DFT results

r2SCAN+rVV10 gives the reaction [C5H7O2]* + Hf(NMe2)4 → NMe2* + [C5H7O2]Hf(NMe2)3* (Hf(NMe2)4 = tetrakis(dimethylamido)hafnium) at a full inhibitor layer of acetylacetone (enol) (bound by Hacac → C5H7O2* + ½ H2; 3.4 per nm²), less one molecule per cell, on bare TiN(100) (1.78 nm² cell) a Bader atomic charge of the Ti atom taking part in the reaction, at the transition state of 2.00 e, a Bader atomic charge of the O atom taking part in the reaction, at the transition state of -1.27 e, a Bader atomic charge of the Hf atom taking part in the reaction, at the transition state of 2.52 e and a Bader atomic charge of the N atom taking part in the reaction, at the transition state of -1.19 e.